Computed values

| crystal | case | method | remark | core-level In 3d binding-energy shift (relative to its element's mean in the defect-free film) [eV] |
|---|---|---|---|---|
| a-InGaZnO4 at a low density of 5.24 g/cm³ | In atom (with a share of the trapped electrons; neighbours O at 2.08, 2.21 and 2.25 Å; nearest metal Zn at 2.66 Å; 2.96 Å from the defect) at interstitial H (charge -1; as a hydroxyl; nearest metals Ga at 2.5 Å, In at 2.6 Å, In at 2.9 Å, Ga at 2.9 Å and In at 3.0 Å) | LAK ΔSCF on r2SCAN geometries | not checked against measurements; a learned potential made the glass; metals trap two of the electrons, and in HSE06 such forms are almost never as stable as charge +1; includes a lasting rearrangement of the glass; without the cell's charged background, about 0.2 eV higher per unit of positive charge | -0.18 |